Simulation summary

Cu2TiTe3 (C2/m) by r2SCAN => R at λ = 450 nm 41 %, R at λ = 550 nm 41 %, R at λ = 633 nm 43 %, R at λ = 650 nm 43 %